Calculated properties

K2CaSnS4 [I-42m, tetragonal] was studied in r2SCAN+rVV10, where its hole mass (in the ab plane) equals 1.3 m_e and its hole mass (along c) equals 4.1 m_e.

Within r2SCAN+U+rVV10, BiFe2Si2O9 [P1, triclinic] is found to have a magnetisation of 0.067 T.